[r²SCAN] orthorhombic Ba₂YGaPo₅ (space group Cmc2₁): heat of formation = -1.3 eV atom⁻¹